Crystal & Symmetry & Functional & Remark & Alloy formation enthalpy from the I4/mmm parent compounds Ti$_2$Al$_3$ and Ni$_2$Al$_3$ [meV per atom] \\
\hline
orthorhombic Al$_6$NiTi$_3$ & Amm2 & AM05 & doubtful: it includes the strain energy of another functional's geometry & 60.89 \\